crystal	space group	case	method	remark	result
α-quartz SiO2	P3221	Zn on Si's site, net spin 0 μB at charge 0 and 1 μB at charge -1	r2SCAN	the spin is unsure; a lower electronic state was found; one vibration describes it poorly; from an extrapolated curve; such barriers missed their lab check, and real ones can be far lower	classical capture barrier from the configuration-coordinate curves (electron capture at charge 0) 0.02 eV
Ru (0001), bare	-	HfCl4 adsorbed on a full inhibitor layer of hexanethiol (bound by HexSH → C6H13S* + ½ H2; 5.7 per nm²), 1.57 nm² cell, gas at 10 Pa	transition-state theory on optB88-vdW//r2SCAN+rVV10	not checked against measurements; with estimated vibrations	log10 of the equilibrium fractional coverage by the intact molecule, ignoring reactions (250 °C) -9.6
amorphous In-Ga-O with In:Ga = 1:2	-	In atom (neighbours O at 2.10, 2.15, 2.15, 2.16 and 2.28 Å; nearest metal Ga at 3.01 Å; 2.02 Å from the defect) at an O vacancy (charge +1; the missing O was bonded to 2 In and 2 Ga; nearest metals Ga at 1.7 Å, In at 2.0 Å, In at 2.4 Å, Ga at 2.5 Å and Ga at 3.4 Å)	r2SCAN	a learned potential made the glass; this form is never the stable one in HSE06	net s spin on the atom (in its PAW sphere) 0.038 electrons; net p spin on the atom (in its PAW sphere) 0.041 electrons; net d spin on the atom (in its PAW sphere) 0.016 electrons
gaseous Ru(acac)2⁻	-	anion of: bis(acetylacetonato)ruthenium	ωB97M-V//ωB97X-D3(BJ)	-	ground-state spin multiplicity 2
F_ad on the Si/Ti-terminated (0001) facet of Ti5Si3	-	-	optB88-vdW//rev-vdW-DF2	the same calculation in rev-vdW-DF2 missed its lab check on binding energies; the program warned about an electronic state	harmonic free energy of adsorption at 10 Pa (200 °C) -5.41 eV; harmonic free energy of adsorption at 10 Pa (300 °C) -5.20 eV; harmonic free energy of adsorption at 10 Pa (400 °C) -4.98 eV
reaction AlH3(N(CH3)3)* → AlH3* + N(CH3)3* on Al/Sc-terminated Al3Sc(111) precovered with 16.4 Al per nm²	-	1.16 nm² cell	harmonic transition-state theory on rev-vdW-DF2	this method missed its lab check on clean surfaces' barriers; the surface itself rearranges; the layer rearranges into a lower form than its reference; only an estimate, as no saddle converged; may be too fast, as any rise to the separated fragments isn't counted	log10 of the forward rate constant in s⁻¹ (200 °C) 7.4; log10 of the forward rate constant in s⁻¹ (300 °C) 8.5; log10 of the forward rate constant in s⁻¹ (400 °C) 9.3; log10 of the reaction probability per collision from the gas (300 °C) 0.0
amorphous InGaZnO4 of low density (5.53 g/cm³)	-	In atom (bonded to 5 O; to 6 O without the defect; 2.73 Å from the defect) at an O vacancy holding one H (charge +1; as H on metal; the missing O was bonded to 2 In and 1 Ga; nearest metals Ga at 2.0 Å, In at 2.1 Å, In at 2.7 Å, Ga at 3.0 Å and Zn at 3.3 Å)	r2SCAN	such values missed their lab check, which had only other elements; a learned potential made the glass	quadrupole coupling C_Q of ¹¹⁵In 233 MHz; field-gradient asymmetry η 0.53
gaseous SnF(dmamp)	-	name: (1-dimethylamino-2-methyl-2-propoxo)fluorotin	PBE0-D3(BJ)//ωB97X-D3(BJ)	not checked against measurements	vertical ionization energy 8.49 eV; adiabatic ionization energy 8.11 eV; adiabatic electron affinity (the anion is rearranged) 0.23 eV; anion vertical detachment energy (the anion is rearranged) 1.17 eV